Simulation summary

isolated K⁰–Rb⁰ atom pair, lowest state identified, atoms colliding head-on, vs. initial relative kinetic energy by scalar-relativistic r2SCAN (remark: not checked against measurements) => distance of closest approach (at 1 eV) 2.588 Å, distance of closest approach (at 3 eV) 2.207 Å, distance of closest approach (at 10 eV) 1.816 Å, distance of closest approach (at 30 eV) 1.467 Å, distance of closest approach (at 100 eV) 1.098 Å, distance of closest approach (at 300 eV) 0.811 Å
the gas-phase reaction SiCl3OCH(CH3)2 → SiCl3OCHCH3 + CH3 by a collision-limit estimate on ωB97M-V//PBE0-D3(BJ) with Lindemann falloff (remark: not checked against measurements) => log10 of an upper bound on the rate constant in s⁻¹ (300 °C, in 100 Pa of N2) -14.2
Si segregated at the Σ5 (310)[001] symmetric tilt grain boundary in fcc Ir, one impurity atom per 0.94 nm² by RPBE (remark: the same calculation in r2SCAN missed its lab check) => segregation energy from a substitutional site in bulk Ir (negative if bound) (most stable site) -0.89 eV
a free-standing (10-10) film of 12 cation layers cut from α (corundum, R-3c) Al2O3, indexed on a 4.8 × 4.8 × 13.0 Å cell, with 3 HF taken up on each face per 62 Å² cell by r2SCAN+rVV10 (remark: not checked against measurements) => mean cation Bader charge in cation layer 1 (counted from the surface, mean of both faces) 2.51 e, mean cation Bader charge in cation layer 2 (counted from the surface, mean of both faces) 2.52 e, mean cation Bader charge in cation layer 3 (counted from the surface, mean of both faces) 2.52 e, mean cation Bader charge in cation layer 4 (counted from the surface, mean of both faces) 2.52 e, mean cation Bader charge in cation layer 5 (counted from the surface, mean of both faces) 2.52 e, mean cation Bader charge in cation layer 6 (counted from the surface, mean of both faces) 2.52 e
4-atom Ir cluster on a free-standing MoS₂ monolayer with 1/16 of the top-layer S atoms removed, minimum-energy configuration found, non-reacted with the surface by rev-vdW-DF2 (remark: the same calculation in r2SCAN+rVV10 missed its lab check; each separated part has a vacancy of its own) => binding energy per atom against isolated adatoms (positive if bound) 0.09 eV, energy to detach one atom as an isolated adatom 0.61 eV, energy to split into adsorbed clusters of 2 and 2 atoms 1.62 eV
bare cubic TaN(100), distorted, Si atom (in H4NSi2; bonded to 3 H and N) of reacted trisilylamine (split into SiH2 (on N and Ta), 3 × H (on Ta) and H4NSi2 (on N and Ta)), coverage 0.65 per nm² by r2SCAN+rVV10 (remark: the thin slab distorts; the surface is metastable, as it has a lower form; other products may be lower) => shortest bond length Si-H 1.48 Å, longest bond length Si-H 1.55 Å, bond length Si-N 1.68 Å, height above the adsorbate-free surface's top heavy atom 2.2 Å
pristine Ru(0001), C atom (bonded to H and 2 C, and to 2 Ru of the surface; one of 2 alike) of intact adsorbed (2,4-dimethylpentadienyl)(ethylcyclopentadienyl)ruthenium, adsorbed at an areal density of 0.99/nm² by PBEsol ΔSCF on r2SCAN+rVV10 geometries (remark: not checked against measurements; partly dissociated, with a bond stretched by over 18%) => core-level C 1s binding-energy shift (relative to C bonded to H, 2 C and Ru in gaseous Ru(EtCp)(dmpd), 1.43, 1.43 and 2.20 Å from its heavy neighbours, after adding the adsorbate-free surface's work function) -0.05 eV
GaN (gallium nitride), H–P complex (Hᵢ–P_N), charge 0, spin 1/2, about Cs symmetry, nucleus: Ga with 3 N at 1.92 to 1.94 Å, 1 H at 2.09 Å and 1 P at 2.24 Å, 2.09 Å from the atom with the most spin by DD-PBE0 on HSE06 geometries (remark: this charge is never the stable one; the isotropic part lacks core polarization) => isotropic ⁶⁹Ga hyperfine coupling a 144 MHz, axial ⁶⁹Ga hyperfine coupling b (A∥ = a + 2b) 11.5 MHz
amorphous multicomponent oxide with In, Ga and Zn cations in a mole ratio of 1:2:1, O atom (neighbours Ga at 1.88 Å (which has 3 O), In at 2.10 Å (6 O), In at 2.24 Å (6 O); 3.44 Å from the defect) at an O vacancy (charge +1; the missing O was bonded to 1 In, 1 Ga and 1 Zn; nearest metals Ga at 1.9 Å, Zn at 2.0 Å, In at 2.9 Å, Ga at 3.1 Å and Ga at 3.2 Å) by r²SCAN (remark: a learned potential made the glass; this form is never the stable one in HSE06) => net s spin on the atom (in its PAW sphere) 0.006 electrons, net p spin on the atom (in its PAW sphere) 0.068 electrons
hexagonal InN (indium nitride) in P6₃mc, threading mixed (a+c) dislocation, Burgers vector 1/3⟨11-23⟩, line along [0001], glide plane (1-100), core structure: 5/7 ring, dipole array with cores 21 Å apart by HSE06 on r2SCAN geometries (remark: this method missed its lab check; the cell has little or no gap, so it may not be converged; an electronic state is unsure; bands overlap or are partly filled) => highest filled level above the bulk valence band (with a bulk gap of 0.68 eV) 0.46 eV, lowest empty level above the bulk valence band (with a bulk gap of 0.68 eV) 0.54 eV
SiO₂(101) surface (α-cristobalite) bearing 4.9 OH/nm² as single silanols, reaction O-H* + Si(nPr)Cl3 → O-Si(nPr)Cl2* + HCl (first ligand exchange), surface supercell of 1.63 nm² by transition-state theory on r2SCAN+rVV10 (remark: this method missed its lab check on barriers; a higher saddle may lie on the way) => log10 of the rate constant of crossing the barrier in s⁻¹ (from the adsorbed state, 300 °C) 4.1, log10 of the rate constant of crossing the barrier in s⁻¹ (from the adsorbed state, 400 °C) 5.1
a free-standing (011) film of 8 cation layers cut from monoclinic (P21/c) HfO2, at -3% biaxial strain, bare by r2SCAN+rVV10 (remark: not checked against measurements) => in-plane stress along the cell's 4.93 Å edge (of the equally strained bulk crystal, positive if tensile) -10.32 GPa, in-plane stress perpendicular to the cell's 4.93 Å edge (of the equally strained bulk crystal, positive if tensile) -12.38 GPa, in-plane shear stress magnitude along the cell's 4.93 Å edge (of the equally strained bulk crystal) 1.64 GPa, surface stress along the cell's 4.93 Å edge (positive if tensile) 0.95 N/m, surface stress perpendicular to the cell's 4.93 Å edge (positive if tensile) 6.60 N/m, magnitude of the shear surface stress along the cell's 4.93 Å edge 1.20 N/m
polar orthorhombic (Pca21) ZrO2 with Sr on 3.12% of the cation sites and compensating vacancies on 1.56% of the O sites, (001) film at -2% biaxial strain, one quasi-random Zr31SrO63 cell, uniform polarization reversal with oxygen crossing the cation planes, through Pbcm by r²SCAN (remark: not checked against measurements) => switching barrier 124.7 meV per formula unit, energy of the reversed state relative to the start, with the dopants left in place -0.1 meV per formula unit, spontaneous polarization (half the charge switched along c) 63.5 μC/cm²
amorphous In-Ga-Zn oxide (In:Ga:Zn = 1:1:4), Zn atom (bonded to 4 O; 3.22 Å from the defect) at an O vacancy holding two H (charge 0; as two H on metals; the missing O was bonded to 4 Zn; nearest metals Zn at 1.9 Å, Zn at 2.0 Å, Zn at 2.1 Å, Zn at 2.1 Å and Zn at 3.7 Å) by r²SCAN (remark: such values missed their lab check; a learned potential made the glass; includes a lasting rearrangement of the glass) => quadrupole coupling C_Q of ⁶⁷Zn -19.7 MHz, field-gradient asymmetry η 0.57
F_O in low-density a-InGaZnO₄ (5.53 g/cm³), oxygen position formerly bound to gallium (1.90 Å) and indium (2.25, 2.25, 2.32 Å), electron chemical potential at the CBM, atomic references ½F₂ and ½O₂ by r²SCAN (remark: a learned potential made the glass; not checked against measurements; one site in one model; includes a lasting rearrangement of the glass; a lower form of another sort isn't counted) => formation energy (charge -1) 1.05 eV
amorphous Si₃N₄, surface groups: 4.3 NH₂/nm² + 4.3 NH/nm², reaction N-H* + Hf(MeCp)2Me(OMe) → N-Hf(MeCp)2(OMe)* + CH4 (Hf(MeCp)2Me(OMe) = methoxo(methyl)bis(methylcyclopentadienyl)hafnium) at a full inhibitor layer of acetylacetone (enol) (bound by Hacac + NH2* → C5H7O2* + NH3; 3.4 per nm²), less one molecule per cell,, A = 1.16 nm², P = 10 Pa by transition-state theory on optB88-vdW//r2SCAN+rVV10 (remark: not checked against measurements; an unconfirmed saddle; its edge-sharing tetrahedra may be unusually reactive; one patch of a glass that a learned potential made; the slab has a lower form; with estimated vibrations) => Arrhenius activation energy of the reaction from the adsorbed state (250 °C) 2.12 eV, log10 of the rate constant of the reaction from the adsorbed state in s⁻¹ (250 °C) -10.2, log10 of the reverse rate constant in s⁻¹ (250 °C) 3.0, log10 of the reaction probability per collision (250 °C) -18.4